At the DD-r2SCAN level, the O-vacancy pair (O(C)–v(C)) in 4H-SiC (P6_3mc) (hk configuration on the C sublattice, M = 0 μB (q = 0) and 1 μB (q = -1), metastable geometry in the 0 charge state) (remark: such barriers missed their lab check, and real ones can be far lower) shows a Marcus capture barrier (electron capture at charge 0) of 0.00 eV.

According to r2SCAN on HSE06 geometries, As on Ge's site next to F on O's site in rutile GeO2 (P42/mnm) (charge +1, spin 1/2, about Cs symmetry, nucleus: As with 5 O at 1.78 to 1.94 Å, part of the defect and with the most spin) (remark: this charge is never the stable one; the isotropic part lacks core polarization; in a test radical the isotropic part was over 25% off the all-electron value) has an isotropic ⁷⁵As hyperfine coupling a of 6533 MHz and an axial ⁷⁵As hyperfine coupling b (A∥ = a + 2b) of 58.5 MHz.

At the r2SCAN ΔSCF on HSE06 geometries level, a Ge atom (bonded to 3 Si at 2.39 to 2.59 Å and 1 Ge at 2.51 Å; 2.1 Å from the defect's centre; 2.1 Å into the Si0.5Ge0.5 from the interface) at a Ge vacancy (charge -2; 0.7 Å into the Si0.5Ge0.5 from the interface) in a stack of coherent epitaxial Si0.5Ge0.5 film on Si(001) (remark: atoms' shifts narrowly missed their lab check; one small model of the interface) shows a core-level Ge 2p binding-energy shift (relative to the mean line inside the Si0.5Ge0.5 without the defect) of -0.78 eV.

According to HSE06 ΔSCF on HSE06+D3(BJ) geometries, an O atom (bonded to 4 Hf at 2.02 to 2.70 Å; 2.3 Å from the defect's centre; 4.7 Å into the amorphous HfO2 from the interface) at an O vacancy (charge 0; 5.1 Å into the amorphous HfO2 from the interface) in a stack of a-HfO2 on monolayer MoS2 (remark: atoms' shifts narrowly missed their lab check; one small model of the interface) has a core-level O 1s binding-energy shift (relative to the mean line inside the amorphous HfO2 without the defect) of 0.35 eV.

At the r2SCAN ΔSCF on r2SCAN+rVV10 geometries level, a C atom (in C2H6Al; bonded to 3 H and Al; C-Al 1.97 Å) of the adsorbed product of the step O-H* + AlMe3 → O-AlMe2* + CH4 on (111) facet of Y2O3 in the bixbyite structure, hydroxylated to 3.1 bridging OH per nm² (θ = 0.52 nm⁻²) (remark: its lab check passed, but had no case like this; the product may have lower forms) shows a core-level C 1s binding energy (from the vacuum level of the adsorbate-free surface, calibrated to one measured line) of 286.97 eV.

At the PBE0-D3(BJ)//ωB97X-D3(BJ) level, gaseous HfO (name: hafnium monoxide) (remark: includes a large, rough spin-orbit shift) shows an adiabatic electron affinity of 0.70 eV.

At the r2SCAN ΔSCF on r2SCAN+rVV10 geometries level, an O atom (in a molecule with no bond to the surface; bonded to C and Pd; one of 4 alike) of intact adsorbed Pd(acac)2 on low-cristobalite SiO2 (101) facet terminated by single silanols at 4.9/nm² (θ = 0.61 nm⁻²) (remark: its lab check passed, but had no case like this) shows a core-level O 1s binding energy (from the vacuum level of the adsorbate-free surface, calibrated to one measured line) of 537.88 eV, a core-level O 1s binding-energy shift (relative to the substrate's own line) of -0.09 eV, an initial-state part of the O 1s shift (relative to the substrate's own line) of 0.90 eV and a final-state (screening) part of the O 1s shift (relative to the substrate's own line) of -0.99 eV.

At the r2SCAN ΔSCF on r2SCAN+rVV10 geometries level, a surface Hf atom (bonded to 5 O, and to Cl of the adsorbate; 0.6 Å below the adsorbate-free surface's top heavy atom) beside intact adsorbed HfCl4 on bare monoclinic HfO2(001) (coverage 0.95 per nm²) (remark: its lab check passed, but had no case like this; the surface is metastable, as it has a lower form; partly dissociated, with a bond stretched by over 18%; its calibration, in a metal, may not carry over; a bond of the surface opens; less sure for a transition metal in a compound) shows a core-level Hf 4f7/2 binding energy (from the vacuum level of the adsorbate-free surface, calibrated to one measured line) of 22.33 eV.